Calculated properties

## reaction Ru(EtCp)(dmpd)* → Ru(cyclo[C(CHCH3)CHCHCHCH])(dmpd)* + H* on Ru(10-11), dmpd: 2,4-dimethylpentadienyl
optB88-vdW//rev-vdW-DF2 results
remark: the same calculation in rev-vdW-DF2 missed its lab check
intrinsic activation energy of the surface step, from the adsorbed reactant: 0.50 eV
E_TS relative to the gas-phase reactant: -1.25 eV

## loss of one H atom from adsorbed HCOOH to the Mo(110) surface, leaving HCOO* and H*, at an oxygen precoverage of 6.2 atoms per nm², A = 1.12 nm²
r2SCAN+rVV10//rev-vdW-DF2 results
remark: the same calculation in rev-vdW-DF2 missed its lab check on clean surfaces' barriers; the layer rearranges into a higher form than its reference, and a lower one may exist; the barrier may be too high, as the path starts above the reactants' lowest state
intrinsic activation energy of the surface step, from the adsorbed reactant: 0.60 eV

## the reaction Ir(CH2CHCH2)(CO)2* → Ir(CH2CHCH2)(CO)* + CO* on Ir(111)
RPBE//rev-vdW-DF2 results
intrinsic activation energy of the surface step, from the adsorbed reactant: 0.19 eV

## Mo(CO)2* → Mo(CO)* + CO* on hex. MoSi2(10-11) (Si-term.)
optB88-vdW//rev-vdW-DF2 results
remark: the same calculation in rev-vdW-DF2 missed its lab check; the surface itself rearranges; only an estimate, as no saddle converged
intrinsic activation energy of the surface step, from the adsorbed reactant: 0.77 eV

## CH3CHCH* dissociation into CH3CCH* and H* on the Si-terminated C49-TiSi2(021) surface (a < c < b)
optB88-vdW//rev-vdW-DF2 results
remark: the same calculation in rev-vdW-DF2 missed its lab check
intrinsic activation energy of the surface step, from the adsorbed reactant: 1.06 eV

## the reaction AlF* → Al* + F* on Rh(211)
r2SCAN+rVV10//rev-vdW-DF2 results
remark: the same calculation in rev-vdW-DF2 missed its lab check; the slab's lower magnetic state isn't used
intrinsic activation energy of the surface step, from the adsorbed reactant: 1.79 eV
E_TS relative to the gas-phase reactant: -2.69 eV

## the reaction CH3N* → CH3* + N* on Ni/Si-terminated NiSi(111)
RPBE//rev-vdW-DF2 results
intrinsic activation energy of the surface step, from the adsorbed reactant: 2.16 eV

## CH3NH* → CH2NH* + H* on the Mo/N-terminated β-Mo2N(001) surface
r2SCAN+rVV10//rev-vdW-DF2 results
remark: the same calculation in rev-vdW-DF2 missed its lab check
intrinsic activation energy of the surface step, from the adsorbed reactant: 0.74 eV